Relaxed structures from a DFT study of SiMe3(NMe2) adsorbed on chlorinated α-Al2O3(0001), with 5.1 terminal Cl and 5.1 bridging OH per nm²

They can include metastable forms and reference structures, such as a clean host or a free molecule. Learned potentials proposed many of the starting structures, and made any amorphous part.

A slab (Al56C5Cl14H29NO84Si), relaxed in r2SCAN+rVV10 with the first 49 atoms held:
190
Lattice="12.5758 0 0 -6.2879 10.891 0 0 0 33" pbc="T T F"
Cl 7.958 1.451 5
Cl 3.473 2.996 5
Cl -1.035 4.543 5
Cl 7.07 6.114 5
Cl 2.557 7.667 5
Cl -1.926 9.218 5
Cl 6.163 10.778 5.001
H 1.761 1.189 6.833
H 9.84 2.751 6.829
H 5.354 4.301 6.833
H 0.86 5.86 6.831
H -3.632 7.416 6.831
H 4.453 8.972 6.831
H -0.038 10.528 6.832
Al 7.937 1.525 7.087
Al 3.446 3.079 7.087
Al -1.046 4.635 7.087
Al 7.04 6.192 7.087
Al 2.547 7.748 7.087
Al -1.944 9.303 7.087
Al 6.141 10.86 7.087
O 1.212 1.088 7.631
O 9.296 2.645 7.631
O 4.805 4.2 7.631
O 0.312 5.756 7.629
O -4.177 7.312 7.631
O 3.905 8.868 7.629
O -0.585 10.424 7.63
O 10.987 0.624 7.8
O 3.785 1.535 7.829
O 6.496 2.179 7.801
O -0.706 3.09 7.828
O 2.005 3.735 7.8
O 7.378 4.646 7.828
O -2.487 5.291 7.801
O 2.886 6.202 7.827
O 5.598 6.847 7.8
O -1.605 7.758 7.828
O 1.106 8.403 7.801
O 6.479 9.314 7.828
O -3.385 9.959 7.801
O 1.988 10.87 7.827
Al 5.338 1.126 8.641
Al 0.847 2.682 8.64
Al 8.931 4.238 8.641
Al 4.44 5.794 8.639
Al -0.051 7.349 8.64
Al -4.543 8.906 8.641
Al 3.542 10.462 8.64
Al 2.735 0.52 8.987
Al 10.819 2.077 8.985
Al 6.328 3.632 8.986
Al 1.837 5.188 8.986
Al -2.655 6.744 8.986
Al 5.43 8.3 8.986
Al 0.938 9.855 8.986
O 4.308 0.078 9.88
O 6.747 0.546 9.913
O 9.61 0.964 9.923
O -0.184 1.634 9.879
O 2.255 2.102 9.912
O 5.119 2.52 9.923
O 7.901 3.19 9.88
O 10.339 3.658 9.912
O 0.627 4.076 9.922
O 3.41 4.746 9.878
O 5.848 5.214 9.912
O 8.711 5.632 9.924
O -1.082 6.302 9.879
O 1.357 6.769 9.911
O 4.22 7.188 9.922
O 7.003 7.857 9.88
O -3.135 8.325 9.913
O -0.271 8.743 9.923
O 2.511 9.414 9.879
O 4.95 9.881 9.912
O -4.763 10.299 9.923
Al 12.562 0.004 10.736
Al 8.071 1.559 10.737
Al 3.58 3.115 10.736
Al -0.911 4.671 10.736
Al 7.173 6.227 10.737
Al 2.682 7.782 10.736
Al -1.81 9.338 10.737
Al 5.408 1.029 11.245
Al 0.916 2.586 11.244
Al 9.001 4.141 11.245
Al 4.51 5.697 11.244
Al 0.018 7.254 11.244
Al -4.473 8.809 11.245
Al 3.611 10.364 11.245
O 8.36 0.067 12.059
O 11.224 0.487 12.069
O 1.087 0.954 12.101
O 3.869 1.624 12.057
O 6.733 2.043 12.069
O 9.172 2.51 12.103
O -0.624 3.18 12.056
O 2.242 3.6 12.067
O 4.681 4.066 12.103
O 7.462 4.736 12.059
O -2.25 5.156 12.07
O 0.189 5.623 12.101
O 2.971 6.291 12.057
O 5.835 6.711 12.07
O 8.274 7.178 12.104
O -1.521 7.848 12.059
O 1.343 8.267 12.069
O 3.782 8.734 12.102
O 6.563 9.402 12.058
O -3.148 9.823 12.069
O -0.709 10.29 12.104
Al 2.659 0.513 12.999
Al 10.745 2.068 13.002
Al 6.253 3.624 13.001
Al 1.761 5.18 12.999
Al -2.73 6.736 13.001
Al 5.354 8.292 13.001
Al 0.863 9.847 13.002
Al 8.14 1.463 13.336
Al 3.65 3.019 13.335
Al -0.843 4.576 13.335
Al 7.243 6.131 13.338
Al 2.751 7.686 13.336
Al -1.741 9.243 13.338
Al -6.232 10.798 13.335
O 0.71 4.162 14.149
O 6.983 0.412 14.183
O 9.692 1.05 14.155
O 2.492 1.967 14.177
O 5.201 2.605 14.154
O -1.999 3.524 14.182
O 6.085 5.079 14.182
O 8.795 5.717 14.156
O 1.594 6.635 14.18
O 4.303 7.273 14.153
O -2.899 8.191 14.183
O -0.189 8.828 14.156
O 5.187 9.747 14.182
O -4.68 10.385 14.153
O -0.311 1.499 14.352
O 7.774 3.054 14.357
O 3.284 4.609 14.359
O -1.207 6.167 14.359
O 6.878 7.722 14.362
O 2.386 9.277 14.359
O -2.106 10.833 14.359
Al 5.54 1.063 14.899
Al 1.051 2.62 14.893
Al 9.134 4.173 14.897
Al 4.643 5.731 14.899
Al 0.154 7.286 14.899
Al -4.34 8.845 14.9
Al 3.745 10.399 14.899
H 11.727 1.392 15.157
H 7.231 2.946 15.158
H 2.743 4.497 15.161
H -1.753 6.061 15.157
H 6.333 7.612 15.161
H 1.845 9.165 15.161
H -2.651 10.726 15.158
Cl 5.529 1.151 16.987
Cl 1.039 2.715 16.975
Cl 9.114 4.25 16.986
Cl 4.636 5.824 16.985
Cl 0.16 7.369 16.988
Cl -4.34 8.945 16.988
Cl 3.741 10.485 16.987
H 1.994 5.063 18.696
H -1.123 4.941 18.771
H -0.547 1.17 19.071
H 11.047 2.566 19.519
H 1.813 1.111 19.648
C -1.03 5.138 19.841
C 2.023 5.133 19.785
C -0.73 1.91 19.863
H -0.983 6.222 19.974
H 2.074 6.193 20.05
N 0.475 2.66 20.136
H 2.954 4.673 20.124
H -1.944 4.792 20.329
C 1.588 1.8 20.474
Si 0.506 4.341 20.543
H 11.481 1.357 20.743
H 2.489 2.385 20.667
H 1.389 1.189 21.367
C 0.567 4.614 22.397
H 0.613 5.678 22.646
H 1.445 4.137 22.839
H -0.316 4.196 22.887

A slab (Al56C5Cl14H29NO84Si), relaxed in r2SCAN+rVV10 with the first 49 atoms held:
190
Lattice="12.5758 0 0 -6.2879 10.891 0 0 0 33" pbc="T T F"
Cl 7.958 1.451 5
Cl 3.473 2.996 5
Cl -1.035 4.543 5
Cl 7.07 6.114 5
Cl 2.557 7.667 5
Cl -1.926 9.218 5
Cl 6.163 10.778 5.001
H 1.761 1.189 6.833
H 9.84 2.751 6.829
H 5.354 4.301 6.833
H 0.86 5.86 6.831
H -3.632 7.416 6.831
H 4.453 8.972 6.831
H -0.038 10.528 6.832
Al 7.937 1.525 7.087
Al 3.446 3.079 7.087
Al -1.046 4.635 7.087
Al 7.04 6.192 7.087
Al 2.547 7.748 7.087
Al -1.944 9.303 7.087
Al 6.141 10.86 7.087
O 1.212 1.088 7.631
O 9.296 2.645 7.631
O 4.805 4.2 7.631
O 0.312 5.756 7.629
O -4.177 7.312 7.631
O 3.905 8.868 7.629
O -0.585 10.424 7.63
O 10.987 0.624 7.8
O 3.785 1.535 7.829
O 6.496 2.179 7.801
O -0.706 3.09 7.828
O 2.005 3.735 7.8
O 7.378 4.646 7.828
O -2.487 5.291 7.801
O 2.886 6.202 7.827
O 5.598 6.847 7.8
O -1.605 7.758 7.828
O 1.106 8.403 7.801
O 6.479 9.314 7.828
O -3.385 9.959 7.801
O 1.988 10.87 7.827
Al 5.338 1.126 8.641
Al 0.847 2.682 8.64
Al 8.931 4.238 8.641
Al 4.44 5.794 8.639
Al -0.051 7.349 8.64
Al -4.543 8.906 8.641
Al 3.542 10.462 8.64
Al 2.735 0.52 8.987
Al 10.819 2.076 8.986
Al 6.328 3.632 8.986
Al 1.837 5.188 8.986
Al -2.655 6.744 8.986
Al 5.43 8.3 8.986
Al 0.938 9.855 8.986
O 4.308 0.078 9.88
O 6.747 0.546 9.913
O 9.61 0.964 9.924
O -0.184 1.634 9.88
O 2.255 2.102 9.912
O 5.119 2.52 9.924
O 7.901 3.19 9.88
O 10.34 3.658 9.913
O 0.627 4.076 9.923
O 3.41 4.746 9.879
O 5.848 5.214 9.912
O 8.712 5.632 9.923
O -1.082 6.302 9.88
O 1.357 6.769 9.912
O 4.22 7.188 9.922
O 7.003 7.858 9.879
O -3.135 8.325 9.913
O -0.271 8.743 9.923
O 2.511 9.414 9.879
O 4.95 9.882 9.912
O -4.762 10.299 9.924
Al 12.562 0.003 10.737
Al 8.071 1.559 10.737
Al 3.58 3.115 10.736
Al -0.912 4.671 10.736
Al 7.173 6.227 10.736
Al 2.681 7.783 10.736
Al -1.81 9.338 10.737
Al 5.408 1.029 11.245
Al 0.916 2.585 11.245
Al 9.001 4.141 11.245
Al 4.51 5.697 11.244
Al 0.018 7.253 11.245
Al -4.473 8.809 11.245
Al 3.611 10.365 11.245
O 8.36 0.068 12.06
O 11.224 0.488 12.071
O 1.087 0.955 12.103
O 3.868 1.623 12.059
O 6.733 2.043 12.07
O 9.172 2.51 12.105
O -0.623 3.179 12.059
O 2.241 3.599 12.069
O 4.68 4.066 12.101
O 7.463 4.736 12.057
O -2.25 5.155 12.069
O 0.189 5.622 12.103
O 2.97 6.291 12.057
O 5.835 6.712 12.068
O 8.274 7.178 12.103
O -1.52 7.847 12.059
O 1.343 8.267 12.069
O 3.782 8.735 12.101
O 6.563 9.403 12.058
O -3.148 9.823 12.07
O -0.709 10.29 12.105
Al 2.659 0.512 13.002
Al 10.744 2.068 13.003
Al 6.253 3.624 12.999
Al 1.762 5.179 13.002
Al -2.729 6.736 13.001
Al 5.354 8.292 13
Al 0.863 9.847 13.002
Al 8.141 1.463 13.338
Al 3.649 3.019 13.335
Al -0.843 4.574 13.336
Al 7.243 6.131 13.336
Al 2.75 7.687 13.334
Al -1.74 9.242 13.337
Al -6.232 10.799 13.337
O 4.303 7.274 14.149
O 6.983 0.412 14.184
O 9.693 1.049 14.159
O 2.492 1.968 14.182
O 5.201 2.606 14.153
O -2 3.523 14.184
O 0.709 4.162 14.155
O 6.085 5.078 14.178
O 8.794 5.717 14.155
O 1.594 6.636 14.182
O -2.898 8.191 14.182
O -0.188 8.829 14.157
O 5.187 9.747 14.182
O -4.68 10.384 14.154
O -0.308 1.499 14.361
O 7.774 3.054 14.358
O 3.282 4.611 14.352
O -1.209 6.166 14.355
O 6.877 7.721 14.36
O 2.385 9.278 14.357
O -2.105 10.833 14.361
Al 5.541 1.065 14.899
Al 1.051 2.621 14.9
Al 9.133 4.175 14.899
Al 4.643 5.731 14.893
Al 0.151 7.284 14.898
Al -4.339 8.842 14.899
Al 3.746 10.395 14.9
H 11.722 1.39 15.159
H 7.229 2.947 15.158
H 2.745 4.503 15.157
H -1.752 6.058 15.156
H 6.333 7.609 15.16
H 1.842 9.169 15.157
H -2.649 10.722 15.161
Cl 5.538 1.164 16.987
Cl 1.056 2.716 16.988
Cl 9.117 4.258 16.987
Cl 4.633 5.822 16.975
Cl 0.132 7.354 16.986
Cl -4.334 8.938 16.985
Cl 3.741 10.457 16.989
H 5.671 8.172 18.669
H 2.562 7.868 18.802
H 3.356 4.121 19.209
H 5.748 4.254 19.607
H 2.307 5.455 19.694
C 5.698 8.283 19.755
C 2.657 8.081 19.869
C 3.176 4.869 19.994
H 2.638 9.167 19.991
H 5.657 9.352 19.982
H 6.667 7.918 20.103
N 4.338 5.714 20.156
C 5.536 4.95 20.43
H 1.775 7.682 20.374
H 6.4 5.607 20.536
Si 4.255 7.397 20.552
H 2.918 4.318 20.912
H 5.452 4.352 21.351
C 4.33 7.698 22.401
H 4.298 8.765 22.638
H 5.253 7.296 22.829
H 3.494 7.219 22.916

A slab (Al56C5Cl14H29NO84Si), relaxed in r2SCAN+rVV10 with the first 49 atoms held:
190
Lattice="12.5758 0 0 -6.2879 10.891 0 0 0 33" pbc="T T F"
Cl 7.958 1.451 5
Cl 3.473 2.996 5
Cl -1.035 4.543 5
Cl 7.07 6.114 5
Cl 2.557 7.667 5
Cl -1.926 9.218 5
Cl 6.163 10.778 5.001
H 1.761 1.189 6.833
H 9.84 2.751 6.829
H 5.354 4.301 6.833
H 0.86 5.86 6.831
H -3.632 7.416 6.831
H 4.453 8.972 6.831
H -0.038 10.528 6.832
Al 7.937 1.525 7.087
Al 3.446 3.079 7.087
Al -1.046 4.635 7.087
Al 7.04 6.192 7.087
Al 2.547 7.748 7.087
Al -1.944 9.303 7.087
Al 6.141 10.86 7.087
O 1.212 1.088 7.631
O 9.296 2.645 7.631
O 4.805 4.2 7.631
O 0.312 5.756 7.629
O -4.177 7.312 7.631
O 3.905 8.868 7.629
O -0.585 10.424 7.63
O 10.987 0.624 7.8
O 3.785 1.535 7.829
O 6.496 2.179 7.801
O -0.706 3.09 7.828
O 2.005 3.735 7.8
O 7.378 4.646 7.828
O -2.487 5.291 7.801
O 2.886 6.202 7.827
O 5.598 6.847 7.8
O -1.605 7.758 7.828
O 1.106 8.403 7.801
O 6.479 9.314 7.828
O -3.385 9.959 7.801
O 1.988 10.87 7.827
Al 5.338 1.126 8.641
Al 0.847 2.682 8.64
Al 8.931 4.238 8.641
Al 4.44 5.794 8.639
Al -0.051 7.349 8.64
Al -4.543 8.906 8.641
Al 3.542 10.462 8.64
Al 2.734 0.522 8.989
Al 10.822 2.077 8.988
Al 6.326 3.631 8.985
Al 1.834 5.186 8.986
Al -2.653 6.744 8.988
Al 5.429 8.302 8.984
Al 0.936 9.855 8.982
O 4.304 0.079 9.883
O 6.743 0.543 9.909
O 9.612 0.966 9.922
O -0.184 1.636 9.888
O 2.255 2.103 9.917
O 5.114 2.514 9.921
O 7.904 3.188 9.879
O 10.343 3.657 9.919
O 0.626 4.075 9.929
O 3.406 4.747 9.875
O 5.847 5.214 9.902
O 8.713 5.633 9.919
O -1.082 6.298 9.89
O 1.351 6.766 9.906
O 4.219 7.19 9.915
O 7.001 7.863 9.879
O -3.134 8.329 9.915
O -0.274 8.744 9.918
O 2.512 9.416 9.872
O 4.956 9.887 9.915
O -4.763 10.298 9.928
Al 12.567 0.007 10.749
Al 8.067 1.554 10.73
Al 3.578 3.121 10.74
Al 7.169 6.227 10.72
Al 2.679 7.782 10.72
Al -1.807 9.339 10.735
Al -0.908 4.666 10.755
Al 5.397 1.034 11.244
Al 9.007 4.137 11.242
Al 4.501 5.698 11.24
Al 0.019 7.238 11.246
Al -4.474 8.818 11.247
Al 3.618 10.371 11.238
Al 0.919 2.585 11.261
O 8.367 0.076 12.047
O 7.467 4.735 12.043
O 2.957 6.298 12.041
O 1.334 8.267 12.046
O 11.224 0.491 12.084
O 1.095 0.942 12.102
O 3.859 1.622 12.075
O 6.734 2.043 12.057
O 9.185 2.511 12.118
O -0.62 3.187 12.08
O 2.23 3.596 12.086
O 4.683 4.053 12.064
O -2.25 5.149 12.078
O 0.196 5.614 12.137
O 5.832 6.714 12.053
O 8.276 7.183 12.092
O -1.521 7.851 12.054
O 3.787 8.747 12.088
O 6.569 9.412 12.084
O -3.153 9.829 12.091
O -0.715 10.293 12.097
Al 2.648 0.533 13.028
Al 10.766 2.071 13.015
Al 6.239 3.622 12.975
Al -2.726 6.738 12.977
Al 5.351 8.305 13.002
Al 0.862 9.847 12.978
Al 1.777 5.168 13.064
Al 8.151 1.462 13.325
Al 3.626 3.027 13.342
Al 7.236 6.133 13.303
Al 2.735 7.685 13.297
Al -1.748 9.254 13.333
Al -0.826 4.564 13.372
Al -6.219 10.828 13.363
O 5.188 2.614 14.146
O 6.09 5.073 14.144
O 8.787 5.74 14.145
O 4.281 7.307 14.12
O -0.198 8.84 14.149
O 6.986 0.411 14.152
O 9.702 1.049 14.192
O 2.457 1.975 14.221
O -2.018 3.535 14.223
O 3.322 4.681 14.235
O 1.587 6.661 14.197
O -2.893 8.191 14.185
O 5.193 9.778 14.223
O -4.671 10.377 14.21
O -0.235 1.546 14.335
O 7.758 3.043 14.332
O 0.696 4.167 14.255
O 6.845 7.707 14.322
O 2.346 9.285 14.255
O -1.222 6.181 14.352
O -2.087 10.846 14.391
Al 4.662 5.77 14.843
Al 5.567 1.084 14.882
Al 9.078 4.189 14.864
Al 0.136 7.3 14.888
Al -4.363 8.792 14.875
Al 3.696 10.357 14.876
H 11.721 1.398 15.064
H 7.224 2.93 15.141
H 2.922 4.414 15.143
H -1.82 6.136 15.116
H 1.837 9.178 15.079
Al 1.127 2.704 15.173
H 6.363 7.534 15.158
H -2.666 10.739 15.162
H 10.739 2.106 16.203
H -0.94 4.298 16.51
Cl 2.698 3.616 16.673
H 11.662 0.665 16.8
H 2.334 0.507 16.906
Cl 5.025 6.164 16.883
Cl 3.266 10.05 16.934
Cl 5.872 1.262 16.956
C 11.414 1.714 16.968
N 0.082 2.516 17.035
Cl 8.832 4.251 16.959
Cl 0.021 7.399 16.988
Cl -4.488 8.574 16.966
C -0.348 3.92 17.341
H 0.512 4.561 17.49
C 2.468 0.816 17.947
H 10.844 1.754 17.895
H 3.411 1.35 18.017
H -0.983 3.936 18.23
Si 1.039 1.847 18.529
H -3.758 10.791 18.535
H 5.857 10.728 18.947
H 2.126 3.995 19.288
C -0.105 0.724 19.493
C 1.498 3.213 19.708
H 11.59 1.222 19.901
H 0.614 3.672 20.154
H 0.487 0.375 20.345
H 2.055 2.738 20.522
